Computed values

ordered In$_{0.8}$Ga$_{0.2}$As (R3m, No. 160), P substituting for As (site 3 of 5), 1/20 substitution
functional: revTPSS
remark: doubtful: it includes the strain energy of another functional's geometry
substitution energy E$_{sub}$: 0.16 eV